Simulation summary

At the DFT (r2SCAN) level, the recoil ejection of H from the surface of H-terminated Si(111) (one H per surface Si) after addition of 2.6 HF per nm² (H recoil perpendicular to and away from the surface, site 1.44 Å below the outermost atom, 1 H–Si surface bond, cell area 1.15 nm², 0 K) shows a hydrogen–silicon bond length to the surface before the kick of 1.49 Å and an atoms-in-molecules (AIM) charge on the kicked H before the impulse of -0.61 e.
At the r2SCAN+rVV10//rev-vdW-DF2 level, solid Rh(C16H27)(C2H4)2 (C16H27 has SMILES Cc1c(C(C)C)c(C(C)C)[c-](C)c1C(C)C) (molecular solid, P21/c, 4 f.u. per primitive cell) (remark: the same calculation in rev-vdW-DF2 missed its lab check on differences between like compounds) shows a static energy of sublimation ΔE_sub, phonons and molecular vibrations excluded of 119.4 kJ mol⁻¹ and an estimated sublimation enthalpy ΔH_sub at 298 K (static ΔE_sub − 2RT) of 114.5 kJ mol⁻¹.
According to PBE0-D3(BJ)//ωB97X-D3(BJ), gaseous FeMe2 (name: dimethyliron) (remark: not checked against measurements) has an ionization energy without geometry relaxation of 8.69 eV, an adiabatic ionization potential of 7.82 eV, an E(neutral) − E(anion) with both at the neutral equilibrium geometry of 0.81 eV, an adiabatic electron affinity (EA_a) of 0.86 eV and an anion vertical detachment energy of 0.83 eV.
At the r2SCAN on r2SCAN+rVV10 geometries level, a surface O atom (bonded to 2 Si, and to La of the adsorbate; 1.7 Å below the adsorbate-free surface's top heavy atom) beside the adsorbed product of the step La-O-H* + HfCl4 → La-O-HfCl3* + HCl (earlier: LaCp3 binds at O-H and loses Cp as CpH, then H2O replaces the grafted group's Cp with OH, releasing CpH (twice)) on α-cristobalite SiO2(101) with 4.9 single silanols per nm² (coverage 0.61 per nm²) (remark: the product may have lower forms) shows a Bader effective charge of oxygen in the ground state of -1.62 e and a final-state Bader charge of O, including the core-hole charge of -0.91 e.
At the LAK on r2SCAN geometries level, the O atom (of those within 4 Å) whose 1s level changes most at an O vacancy (charge 0) in reduced-density amorphous InGaZnO₄ (ρ = 4.75 g cm⁻³) (remark: such values missed their lab check; a learned potential made the glass; some sites aren't minima in HSE06; some sites include a lasting rearrangement of the glass) shows a size of the quadrupole coupling C_Q of ¹⁷O (mean over the 6 sites where it's bonded to 1 In, 1 Ga and 1 Zn) of 4.75 MHz.
According to DFT (r2SCAN), Al on Zn's site next to Sn on Zn's site in wurtzite ZnO in P63mc (charge +1) (remark: such values missed their lab check) has an O 1s initial-state CLS (binding-energy scale, perfect-crystal reference) of one atom at a distance of 1.2 Å from the defect centre of 0.22 eV, an O 1s initial-state CLS (binding-energy scale, perfect-crystal reference) of one atom at a distance of 2.0 Å from the defect centre of 0.88 eV, an initial-state chemical shift of the O 1s binding energy with respect to the defect-free host, averaged over 2 atoms located 2.7 Å from the center of the defect of 0.82 eV, an initial-state chemical shift of the O 1s binding energy with respect to the defect-free host, averaged over 2 atoms located 3.0 Å from the center of the defect of 0.68 eV, an O 1s initial-state CLS (binding-energy scale, perfect-crystal reference) of one atom at a distance of 3.8 Å from the defect centre of 0.46 eV and an O 1s initial-state CLS (binding-energy scale, perfect-crystal reference) of one atom at a distance of 4.6 Å from the defect centre of 0.40 eV.
At the LAK on r2SCAN geometries level, an In atom (bonded to 5 O; 3.95 Å from the defect) at interstitial H (charge -1; as H on metal; nearest metals Zn at 1.7 Å, Zn at 1.8 Å, In at 2.7 Å, Zn at 2.7 Å and Zn at 2.9 Å) in amorphous oxide of In and Zn in the atomic ratio 1:3 (remark: such values missed their lab check, which had only other elements; a learned potential made the glass; usually not the lowest form at this charge) shows a quadrupole coupling constant C_Q of ¹¹⁵In of -174 MHz.
According to RPBE//rev-vdW-DF2, the reaction Al(acac)I2* → Al(acac)I* + I* on Al-terminated θ-CuAl2(001) (acac: acetylacetonate) (remark: an adsorbate has partly split) has a forward activation barrier from the adsorbed reactant of 0.04 eV.
According to HSE06 on r2SCAN+rVV10 geometries, a Pca2_1 ZrO₂ (010) slab in vacuum (6 cation layers) (P ∥ c, 2 × (O → NH) per face, 27 Å² cell) (remark: not checked against measurements; sensitive to the arrangement of H; the k-mesh can miss a band edge) has an energy from the valence band maximum to the vacuum level (average of both surfaces) of 6.21 eV, an average electron affinity (EA) of the top and bottom surfaces of 1.60 eV and a calculated energy band gap (counting any surface states) of 4.6 eV.
According to r2SCAN-D4//ωB97X-D3(BJ), the gas-phase dissociative ionization e⁻ + MoCl(NCMe)2 → Mo(NCMe)2 + Cl⁺ + 2 e⁻ (NCMe: acetonitrile) (remark: not checked against measurements; an electronic state is unsure) has a thermochemical threshold at 0 K of 17.49 eV.
According to DFT (r2SCAN), interstitial chlorine in amorphous indium zinc oxide (In:Zn = 2:1) (E_F at the CBM, referenced to ½Cl₂) (remark: a learned potential made the glass; not checked against measurements) has a std. dev. of formation energy over sites, q = -1 of 0.35 eV.
At the hybrid DFT (HSE06) level, an O atom (bonded to 1 Si at 1.61 Å and 3 Y at 2.33 to 2.79 Å; at the interface) in a stack of amorphous SiO₂ capped with amorphous Y₂O₃ (remark: one small model of the interface) shows an IAO partial charge on O in the ground state of -0.89 e.
At the transition-state theory on HSE06-D3(BJ)//r2SCAN+rVV10 level, the reaction O-H* + MoCl5 → O-MoCl4* + HCl at a full inhibitor layer of isopropanol (bound by iPrOH + OH* → C3H7O* + H2O; 3.6 per nm²), less one molecule per cell, on a-Al₂O₃ with a surface OH coverage of 7.2 per nm² (1.11 nm² supercell, gas pressure 10 Pa) (remark: not checked against measurements; one patch of a glass that a learned potential made; the slab has a lower form; with estimated vibrations) shows a lg(r_net / s⁻¹) per site, competing pathways excluded, T = 250 °C of -0.2, a lg(r_net / s⁻¹) per site, competing pathways excluded, T = 400 °C of -0.7 and a lg(r_net / s⁻¹) per site, competing pathways excluded, T = 550 °C of -1.0.
At the rev-vdW-DF2 level, the Rh(C₂H₄)₂ adsorbate on Rh(211) (remark: this method missed its lab check; a pose with a barely broken bond is lower; some starts fell apart, so it may be short-lived) shows a formation energy with Rh(s), CH₄(g) and H₂(g) as reference states of 2.31 eV.
According to a mean-field microkinetic model on optB88-vdW//rev-vdW-DF2 (worse than guessing on published processes), an AB-type thermal ALD process for Mo₃Si on Si-terminated Mo₃Si(110) (A = Mo(N(CH₃)₂)4, B = Si₂H₆) (doses: 10 Pa for 2 s then 100 Pa for 10 s, with 5 s purges) (remark: this model missed its lab check; growth from the precursor alone may be false; the model has no sink for the precursor's carbon, so any that stays limits growth; saturation is unsure, as dense layers rebuild the surface; self-limited growth, off the film's composition, with solid C favoured; the precursor alone deposits more if its residues can form a compound; growth that counts as self-limited may still rise with the dose) has a net Mo deposition per ALD cycle at 300 °C of 0.22 atoms/nm² and a net Si deposition per ALD cycle at 300 °C of 0.44 atoms/nm².
At the ωB97M-V//ωB97X-D3(BJ) level, the gas-phase dissociative ionization e⁻ + Ni(OH)(Me-amd) → Ni(OH)⁺ + Me-amd + 2 e⁻ (Me-amd: N,N'-dimethylacetamidinato) (remark: not checked against measurements) shows a thermochemical threshold at 0 K of 11.99 eV.
At the r2SCAN+rVV10 on rescaled PBEsol geometries level, Ru(202̄1) surface in #194 (miscut from (101̄1), no reconstruction, short first interlayer spacing on the terrace, lowest-energy step-edge termination (PBEsol), minimum coordination number 8 at Ru) (remark: not checked against measurements) shows an E_surf of 3.6 J/m2.
At the ωB97M-V//ωB97X-D3(BJ) level, the gas-phase dissociative ionization e⁻ + SiMe2(NC4H8) → SiMe(NC4H8) + CH3⁺ + 2 e⁻ (ligand: pyrrolidino) (remark: not checked against measurements) shows a thermochemical threshold at 0 K of 11.68 eV.
At the HSE06 on r2SCAN+rVV10 geometries level, a 4-layer stack of WSi2N4 in AbBcBbA BcCaCcB CaAbAaC AbBcBbA stacking (stacking listed bottom to top, anions in uppercase) (remark: not checked against measurements) shows a contribution of layer 1 from the bottom to the conduction band minimum of 0.00 %, a contribution of layer 2 from the bottom to the conduction band minimum of 0.00 %, a contribution of layer 3 from the bottom to the conduction band minimum of 0.00 % and a contribution of layer 4 from the bottom to the conduction band minimum of 100 %.
At the HSE06 on r2SCAN+rVV10 geometries level, a periodic stack of TiO₂ and SnO₂ (110) layers sharing one rutile lattice (3 cation planes alternating with 1, P1 cell under zero external stress) (remark: not checked against measurements; the rutile cell can't hold a distortion that may lower it) shows a calculated energy band gap of 3.6 eV.
According to PBE0-D3(BJ), the gas-phase reaction AsCl2(NHMe) → AsCl2 + NHMe (remark: not checked against measurements) has a bond dissociation energy at 298 K (as an enthalpy) of 262.5 kJ mol⁻¹ and a ΔS of reaction at T = 298 K and p = 1 bar of 174 J/(mol K).
According to r2SCAN with HSE06 band edges, Cr on the Ba site in rhombohedral BaTiO₃ in #160 (chemical potentials referenced to the elemental phases) (remark: not checked against measurements) has a formation energy for E_F in the middle of the band gap of 3.78 eV and a lowest-formation-energy charge state at midgap of 1 e.
According to r2SCAN ΔSCF on r2SCAN+rVV10 geometries, a surface Mo atom (bonded to 2 O and 10 Mo; 1.1 Å below the surface's top heavy atom; one of 8 alike) of Mo(110) with half a monolayer of O adsorbed at three-fold hollows in a (2×1) pattern has a Mo 3d5/2 binding energy (referenced to the Fermi level, calibrated to one measured line) of 228.29 eV, a Mo 3d5/2 relative binding energy (substrate line set to zero) of 0.39 eV, a Mo 3d5/2 BE shift from the substrate line (initial-state part only) of 0.44 eV and a screening component of the substrate-referenced molybdenum 3d5/2 binding-energy shift of -0.05 eV.
At the r2SCAN with HSE06 band edges level, Pt on the Si site in β-Si₃N₄ (remark: a charge may not be stable; such peaks were too low in GaN) shows a peak emission energy E_em for hole capture at charge -2 (if radiative) of 2.44 eV.
According to PBE0-D3(BJ), gaseous Rh(acac)(cod) (acac: acetylacetonato, cod: 1,5-cyclooctadiene) has a Rh-O bond length (central atom to ligand) of 2.040 Å, a r_min(Rh–C), centre to ligand of 2.087 Å, a largest Rh-C separation between central Rh and a ligand C of 2.103 Å, an intrinsic atomic orbital (IAO) charge of the central Rh atom of 0.67 e and a q_Bader(Rh), central atom of 0.69 e.
According to DLPNO-CCSD(T)/CBS//B3LYP-D4 plus ωB97M-V/SMD solvation, the aqueous reaction HF + SiH(OH)(AsH2)(SiH3) → SiF(OH)(AsH2)(SiH3) + H2 (undissociated molecules at 1 mol/L in pure water, no explicit solvent) (remark: checked against only a few measurements; the continuum hydrates HF too weakly) has a ΔG_rxn at 25 °C of -110.7 kJ mol⁻¹.
According to r2SCAN ΔSCF, Hg on the In site in c-In₂O₃ (charge -1, on the In site with 6 O at 2.13 to 2.23 Å, atom: O with 3 In at 2.09 to 2.17 Å and 1 Hg at 2.41 Å, 2.4 Å from the defect) (remark: such values missed their lab check) has an O 1s XPS chemical shift relative to the defect-free host of -0.71 eV, an initial-state O 1s binding-energy shift with respect to the pristine crystal of -0.61 eV and a final-state contribution to the O 1s core-level shift relative to the perfect crystal of -0.10 eV.
According to rev-vdW-DF2, a pair of identically oriented H-MoTe₂ monolayers gliding over each other from AbA BcB to AbA CaC stacking (biaxial strain of -2%, stacking sequence read from the bottom up, capital letters denote anions) (remark: the same calculation in r2SCAN+rVV10 missed its lab check; sensitive to the choice of valence shells) has a shear domain wall width (Frenkel-Kontorova model) of 3.62 nm.
According to r2SCAN-D4//PBE0-D3(BJ), the gas-phase reaction Si2Cl6 → Si(SiCl3)Cl2 + Cl has a bond dissociation energy at 298 K (as an enthalpy) of 436.2 kJ mol⁻¹.
According to RPBE ΔSCF on r2SCAN+rVV10 geometries, a C atom (in C9H15Pt; bonded to 3 H and Pt; C-Pt 2.05 Å) of the adsorbed product of the step Pt(MeCp)Me3 → C9H15Pt* + H* (Pt(MeCp)Me3 dissociates at a C-H bond of the ring's methyl) on clean Ir(111) surface (coverage 0.98 × 10¹⁴ cm⁻²) (remark: not checked against measurements; the product may have lower forms; a charge-transfer final state, so the main line may lie higher) has a C 1s binding energy plus the adsorbate-free surface's work function, minus the 1s binding energy of C bonded to 3 H and Pt in gas-phase Pt(MeCp)Me3 of 0.16 eV.
At the transition-state theory on HSE06-D3(BJ)//r2SCAN+rVV10 level, the reaction C5HF6O2* + H* → Hhfac at a full inhibitor layer of hexafluoroacetylacetone (enol) (bound by Hhfac + OH* → C5HO2F6* + H2O; 2.5 per nm²) on a-HfO₂ with a surface OH coverage of 6.7 per nm² (1.19 nm² supercell) (remark: r2SCAN+rVV10 missed its lab check on layers' densities and losses; one patch of a glass that a learned potential made) shows a forward activation energy from the Arrhenius equation at 250 °C of 1.70 eV, a log10(k_f/s⁻¹) at 250 °C of -3.0 and a log10(k_rev/s⁻¹) at 250 °C of 12.8.
At the DD-RSH-CAM level, Ge on the Zn site in ZnTe in #216 (remark: a further charge may be stable) shows a most positive stable charge of 2 e.